First-principles data

Formula	Symmetry	System	Method	Mean atomic volume [Å³ per atom]
PdCo2Pt5Ni2	#10	-1% uniaxial deformation along [100]	r2SCAN meta-GGA	13.6
KAg2PCl6	#146	biaxial ε∥ = +2%, (0001) plane	r2SCAN meta-GGA	28.1
ordered SnS0.25Se0.75	#12	-1.6% uniaxial deformation along [001]	r2SCAN meta-GGA	26.4
In4NP2Sb	#156	P3m1 chemical order, 10% hetero-pairs	r2SCAN meta-GGA	25.0
MnRh2WO8	Cmmm	-	DFT (PBEsol)	10.3
CaAl2S4	I4/m	-	DFT (PBEsol)	22.8
ZnAl2GeO6	#146	-	sX-LDA	8.6
Ta3TiMn8Ga4	#221	-	PET-OMat-S (machine-learned potential)	13.3